Simulation summary

1. cubic copper (Cu) (Fm-3m), pair of substitutional nickel (replacing copper) and interstitial oxygen atoms, supercell with 108 lattice sites: RPBE on rescaled r²SCAN geometries (remark: not checked against measurements) E_bind for the most energetically favourable geometry found (positive if bound) 0.052 eV